DFT results

compound; symmetry; system; theory; remark; M_tot per cell [μB]; maximum spin magnetic moment on a single atom [μB]
α-potassium bifluoride; -; O on the F site (OF), sublattice concentration 1/16; PBEsol; -; 1; 0.368
β-silicon nitride; -; neutral vacant Si site (VSi), 28-atom simulation cell; LDA; doubtful: the moment doesn't fit the electron count, so bands are partly filled on this k-mesh; 1.778; 0.581
MoSSe; P-6m2; Fe on the Mo site (FeMo) (next to 6 Se), sublattice concentration 1/8; vdW-DF-cx; -; 2; 1.849
ordered Ge0.2Si0.8C; Cm; neutral vacant C site (VC) (site 3 of 5), 30-atom simulation cell; PBE+D3(BJ); -; 1.996; 0.361
rhodochrosite (MnCO3); R-3c; neutral Mn vacancy, 40-atom cell; PBE; -; 3; 4.397
2H-molybdenum diselenide; P63/mmc; Nb on the Mo site (NbMo), biaxial ε_∥ = +3% on (0001), 25% Nb; PBE+D3(BJ); doubtful: the moment doesn't fit the electron count, so bands are partly filled on this k-mesh; 0.531; 0.321
O3-NaCrO2; R-3m; S substituting for O, 1 in 14; SCAN; not the ground state; 21; 2.863
Sn3Ge2SiN8; Imm2; Bi substituting for Ge, 1 in 4; r2SCAN; doubtful; 0.183; 0.032
Zn2PBr; R3m; Si on the P site (SiP), +1% biaxial strain in the (0001) plane (indexed on the ordered cell), 1 in 7; vdW-DF; doubtful: the moment doesn't fit the electron count, so bands are partly filled on this k-mesh; 0.554; 0.133
ordered AlSb0.75P0.25; P-43m; neutral Sb self-interstitial (Sb_i), 32-atom simulation cell; PBE; doubtful: the moment doesn't fit the electron count, so bands are partly filled on this k-mesh; 0.746; 0.350
Hf3SSe5; P3m1; As on the Se site (AsSe) (site 1 of 5), sublattice concentration 1/20; PBE+D3(BJ); doubtful; 0.331; 0.049
calcium zirconium sulfide (CaZrS3); Pnma; As on the S site (AsS) (next to 2 Zr), sublattice concentration 1/24; PBEsol; doubtful: the moment doesn't fit the electron count, so bands are partly filled on this k-mesh; 0.778; 0.202